First-principles data

Compound  Symmetry  Theory  C_abs/V of a small sphere in water (400–700 nm) [μm²/μm³]  C_abs/V of a small sphere in water (700–1350 nm) [μm²/μm³]
Au₅Ag₂Sr₄  P2/m  r²SCAN  26  11
ZrTeSe₂  P2₁/m  r2SCAN+rVV10  8.1  1.6
Pd₃IrCa₂Ge₄  P-4m2  r²SCAN  28  4.8
YCa  P-3m1  r²SCAN  28  5.8
Zn₈Ag  C2/m  r²SCAN  5.9  2.8
Ru₃LuB₂  P6/mmm  r²SCAN  17  4.5
Au₂Mg₂Ca  I4/mmm  r²SCAN  28  3.9
Sc₅Sb₄Te  Immm  r2SCAN+rVV10  12  5.7
Fe₂TmGe₂  I4/mmm  r²SCAN  18  5.6
Au₄CaAs  F-43m  r²SCAN  10  5.2
Rh₅Sc₂B₂P  P4/mbm  r²SCAN  12  5.0
Al₂Pd₂Y  P4/nmm  r²SCAN  36  4.4
CaAuGaAl  Cmc21  r²SCAN  13  6.3
Hf₄CaS₈  R-3m  r²SCAN  3.0  17
Pt₈Rh  I4/mmm  r²SCAN  11  2.2
Sn₃InAu₂  Ibam  r²SCAN  13  2.4
Y₃GeO₂  Immm  r²SCAN  22  14
Ga₂Ca  Imma  r²SCAN  9.7  4.1
Y₃PSe₂  Immm  r²SCAN  20  21
TaTeSe  P2₁/m  r2SCAN+rVV10  19  7.8
Zn₃Cu₄Mg₂  C2/m  r²SCAN  17  2.6
Ga₂Mg₂Ca  I4/mmm  r²SCAN  20  5.4
ScCoRh2B  P4/mmm  r²SCAN  11  2.9
Sn₃InPd₄Ba₂  P-4m2  r²SCAN  35  5.2